When a free-standing (001) film of 6 cation layers cut from monoclinic (P21/c) ZrO2 (2×1 cell, bare, doped with 1 Ti for Zr per 54 Å² cell, dopants in the second cation layer) is calculated with PBEsol on r2SCAN+rVV10 geometries (remark: the same calculation in r2SCAN+rVV10 missed its lab check), the segregation energy ΔE$_{seg}$ with respect to the slab's middle layers (negative values favour segregation) is -0.177 eV per Ti.